Within PBEsol + spin-orbit coupling + Boltzmann transport, bcc W(100) with one adsorbed N atom per cell (161 Å² surface cell) (remark: the same calculation in r2SCAN missed its lab check; the bare face reconstructs in this cell) is found to have a diffuseness 1 - p of electron scattering (share of drift momentum lost, 0 if specular) of 0.624, an added resistivity times thickness per surface of a thick film of 12.61 μΩ cm nm, a diffuse-scattering cross-section per defect of 32.2 Å² and a rise in resistivity times thickness over the clean surface's, scaled to one defect per nm² of 6.50 μΩ cm nm. Within transition-state theory on r²SCAN+rVV10, the reaction O-Hf(NEtMe)3* + HCOOH → O-Hf(NEtMe)2(O2CH)* + HNEtMe (co-reactant's ligand exchange; following O-H* + Hf(NEtMe)4 → O-Hf(NEtMe)3* + HNEtMe; the grafted Hf is bonded to one O and one OH of the surface) on SiO2(101) surface (α-cristobalite) bearing 4.9 OH/nm² as single silanols (1.63 nm² simulation cell) (remark: this method missed its lab check on barriers; a higher saddle may lie on the way; a lower path may exist; the saddle may be that of another motion) is found to have a log10 of the rate of crossing the barrier in s⁻¹ (from the gas at 1 Torr, per free site, 100 °C) of 3.2, a log10 of the rate of crossing the barrier in s⁻¹ (from the gas at 1 Torr, per free site, 200 °C) of 2.6, a log10 of the rate of crossing the barrier in s⁻¹ (from the gas at 1 Torr, per free site, 300 °C) of 2.2, a log10 of the rate of crossing the barrier in s⁻¹ (from the gas at 1 Torr, per free site, 400 °C) of 2.0, a log10 of the rate constant of crossing the barrier in s⁻¹ (from the adsorbed state, 100 °C) of 5.4 and a log10 of the rate constant of crossing the barrier in s⁻¹ (from the adsorbed state, 200 °C) of 6.9. hexagonal wurtzite Al0.67Sc0.33N having Ca on 6.25% of its cation sites and compensating vacancies on 2.08% of its N sites (fully relaxed, single Al29Sc16Ca3N47 SQS) was studied in r²SCAN+rVV10, where its effective coordination number of Al equals 3.9, its mean bond length of Al equals 1.906 Å, its effective coordination number of Sc equals 4.0, its mean bond length of Sc equals 2.089 Å, its effective coordination number of Ca equals 3.8 and its mean bond length of Ca equals 2.298 Å. CH3N(CH2)CH2C(CH3)(O)O* dissociation into CH3N(CH2)CH2* and CH3C(O)O* on Cu(111) was studied in r²SCAN+rVV10//rev-vdW-DF2 (remark: not checked against measurements), where its reaction energy (each species adsorbed separately) equals -0.34 eV. O vacancy in the vicinity of the a-InGaZnO4/a-Al2O3 interface (5.1 Å into the amorphous Al2O3 from interface 2, total charge 0, reaction: the O vacancy + H2 → 2 H on its cations) was studied in HISS + transition-state theory with a kT/h prefactor (remark: one path at one site in one model; not checked against measurements), where its log10 of the zero-point-corrected forward rate per second (at 125 °C) equals 5.0, its log10 of the zero-point-corrected forward rate per second (at 400 °C) equals 8.5, its log10 of the zero-point-corrected reverse rate per second (at 125 °C) equals -10.3 and its log10 of the zero-point-corrected reverse rate per second (at 400 °C) equals -0.6. Within r²SCAN-D4/SMD//B3LYP-D4, Si-Si scission by OH⁻(aq) (Si model cluster: Si(OH)2F-SiH3) (extra explicit waters: 3, etchant: 1 M, mechanism: associative) (remark: this method missed its lab check) is found to have a Gibbs energy barrier at 25 °C (largest rise from the reactants or any minimum reached first) of 46.8 kJ/mol and a log10 of the Eyring rate per bond in s⁻¹ (25 °C, 1 mol/L of etchant) of 4.6. An O atom (bonded to 2 In and 2 Zn at 1.94 to 2.17 Å) in amorphous multicomponent oxide with In, Ga and Zn cations in a mole ratio of 3:1:2 (defect-free quenched configuration #2) was studied in r²SCAN with semicore states (remark: such values missed their lab check; a learned potential made the glass), where its quadrupole coupling C_Q of ¹⁷O equals 4.01 MHz. Within ωB97M-V//ωB97X-D3(BJ), BH(OH)⁺ → B(OH)⁺ + H (gas phase) (remark: not checked against measurements) is found to have a dissociation energy at 0 K of 5.13 eV. Within RPBE//rev-vdW-DF2, the reaction Al(hfac)Cl2* → Al(hfac)Cl* + Cl* on Al-terminated θ-CuAl2(001) (hfac: hexafluoroacetylacetonate) is found to have an activation barrier from the adsorbed reactant of 0.41 eV and an energy of the transition state relative to the gas-phase reactant of -0.37 eV. Within ωB97M(2)//PBE0-D3(BJ), the gas-phase reaction [AlMe2F]2 → 2 AlMe2F is found to have a dissociation enthalpy at 298 K of 180.0 kJ/mol. Within r²SCAN+rVV10, the (0001) surface of AlN, three quarters of its topmost aluminum atoms capped by NH2 and the remainder by NH3, after exchanging 6.0 NH2 per square nanometer for bromine (in-plane supercell area: 1.00 nm2) (remark: a rebuilt layer, which a real surface needn't reach; from a provisional projection; the polar slab has an unscreened field) is found to have a mean Br-Al ICOHP (added Br bonded to 1 Al) of -5.64 eV and a mean Br-Al bond order ICOBI (added Br bonded to 1 Al) of 0.73. A Zn atom (neighbours O at 1.88 and 1.98 Å; H at 1.69 Å; nearest metal In at 2.66 Å; 1.69 Å from the defect) at an O vacancy holding one H (charge -1; as H on metal; the missing O was bonded to 2 In and 1 Zn; nearest metals Zn at 1.8 Å, In at 2.3 Å, In at 2.3 Å, Ga at 3.2 Å and Ga at 3.7 Å) in amorphous InGaZnO4 of low density (4.75 g/cm³) was studied in LAK on r²SCAN geometries (remark: such values missed their lab check; a learned potential made the glass; metals trap two of the electrons, and in HSE06 such forms are almost never as stable as charge +1), where its quadrupole coupling C_Q of ⁶⁷Zn equals 28.8 MHz and its field-gradient asymmetry η equals 0.79. Mg_Sn in rutile tin(IV) oxide (defects of charge -2, no scattering by free electrons or holes, mean over crystal directions) was studied in r²SCAN + T-matrix and Boltzmann transport (remark: this method missed its lab check on dopants that give free carriers; the defect's scattering is probably a little low), where its threshold defect concentration (lowering the lattice thermal conductivity at 300 K by 10%) equals 3.9e+19 cm⁻³ and its threshold defect concentration (lowering the lattice thermal conductivity at 300 K by 50%) equals 5.8e+20 cm⁻³. Within r²SCAN with HSE06 band edges, interstitial As in bixbyite In2O3 (Ia-3) (remark: a lower state may be missing; an unsure finite-size correction; such peaks were too low in GaN) is found to have an emission peak if radiative (electron capture at charge +5) of 1.29 eV. the reaction Ir(EtCp)(cod)* + O* → Ir(EtCp)* + cyclo[CH(O)CH2CH2CHCHCH2CH2CH]* on Ir(111) (cod: 1,5-cyclooctadiene) was studied in rev-vdW-DF2 (remark: this method missed its lab check; the path may rise further; only an estimate, as no saddle converged), where its activation barrier from the separately adsorbed reactants equals 0.31 eV. the gas-phase dissociative ionization e⁻ + ZnCl(Me-amd) → ZnCl + Me-amd⁺ (rearranged) + 2 e⁻ (Me-amd: N,N'-dimethylacetamidinato) was studied in r²SCAN-D4//ωB97X-D3(BJ) (remark: not checked against measurements), where its thermochemical threshold energy at 0 K equals 11.77 eV.